Simulation summary

compound; space group; system; method; remark; result
sp²-bonded a-BN with one extra Ru atom; -; charge 0, mean over cells' lowest sites; r²SCAN; "not checked against measurements; the glass is a bond-switching model; the glass settled further in some cells"; "formation energy with μ_Ru = E(bulk Ru) 2.36 eV; formation energy with μ_Ru set to the energy of an isolated Ru atom -3.91 eV"
fluorosilicate glass (SiOF) with 7% F (modelled as Si36F8O68); -; one He atom, at one cell's lowest site, centred 2.91 Å from the nearest atom of the undisturbed glass, closest contact He to O 2.92 Å; r²SCAN+rVV10; "not checked against measurements; the glass is a bond-switching model"; "dissolution energy (referenced to the free gas, negative if favorable) -0.04 eV; zero-point vibrational energy (ZPVE) correction to the solution energy 0.02 eV"
Pt; Fm-3m; F in an interstitial position, most stable site, F next to 4 Pt, F taken from F2 gas; r²SCAN+rVV10 on rescaled r²SCAN geometries; "not checked against measurements; run without spin, though r2SCAN would give the crystal moments"; "energy of solution ΔE_sol (ZPE not included) 2.34 eV; ΔE_sol (with r2SCAN ZPE correction) 2.37 eV"
CuAl2; I4/mcm; sulfur trapped by the copper vacancy, S next to 5 Al and 1 Cu, one Al atom moved from its own site to a site of Cu, including the vacancy's formation, S taken from S2 gas, removed Cu referred to the pure element; r²SCAN+rVV10 on rescaled r²SCAN geometries; not checked against measurements; "energy of solution ΔE_sol (ZPE not included) 0.26 eV; ΔE_sol (with r2SCAN ZPE correction) 0.28 eV"
an extra Sr atom in organosilicate glass (SiCOH) with CH2 as a quarter of its bridges; -; charge 0, mean over cells' lowest sites; DD-PBE0 on r²SCAN geometries; "not checked against measurements; the glass is a bond-switching model"; formation energy with μ_Sr set to the energy of an isolated Sr atom -1.27 eV
Ta; Im-3m; F–vacancy complex, F next to 5 Ta, including the vacancy's formation, F taken from F2 gas; PBEsol on rescaled r²SCAN geometries; not checked against measurements; "energy of solution ΔE_sol (ZPE not included) -0.20 eV; ΔE_sol (with r2SCAN ZPE correction) -0.19 eV"
Al3Sc; Pm-3m; Rh at the Sc position, rich limits set by the pure elements or spontaneous vacancies, ignoring other compounds; RPBE on r²SCAN geometries; not checked against measurements; "solution energy of Rh under Al-rich conditions, relative to bulk Rh -1.05 eV; solution energy of Rh under Sc-rich conditions, relative to bulk Rh 0.70 eV"
RhAl; Pm-3m; oxygen trapped by the aluminum vacancy, O next to 4 Al and 1 Rh, one Rh atom moved from its own site to a site of Al, including the vacancy's formation, O taken from O2 gas, removed Al referred to the pure element; RPBE on rescaled r²SCAN geometries; not checked against measurements; "energy of solution ΔE_sol (ZPE not included) 2.15 eV; ΔE_sol (with r2SCAN ZPE correction) 2.17 eV"
Ti2AlC; P63/mmc; Cu on Ti's site; optB86b-vdW on r²SCAN geometries; not checked against measurements; defect formation energy of dissolved Cu, chemical potentials fixed by bulk Cu and bulk Ti 3.23 eV
a-Ta3N5; -; one H2O molecule, at one cell's lowest site, centred 2.05 Å from the nearest atom of the undisturbed glass, closest contact H to N 1.62 Å; r²SCAN on r²SCAN+rVV10 geometries; "not checked against measurements; a learned potential made the glass; bonds of the glass change; for the intact gas, which may also react with the glass"; dissolution energy (referenced to the free gas, negative if favorable) -0.34 eV
an extra Al atom in amorphous SiO2; -; charge +3, Fermi level at mid-gap, mean over cells' lowest sites; DD-PBE0 on r²SCAN geometries; "not checked against measurements; a learned potential made the glass"; formation energy with μ_Al set to the energy of an isolated Al atom -1.41 eV
amorphous SiO2 with one OH group to six Si (modelled as Si36O75H6); -; one Ne atom, at one cell's lowest site, centred 3.01 Å from the nearest atom of the undisturbed glass, closest contact Ne to H 3.01 Å; PBE0-D3(BJ) on r²SCAN+rVV10 geometries; "not checked against measurements; the glass is a bond-switching model"; dissolution energy (referenced to the free gas, negative if favorable) -0.09 eV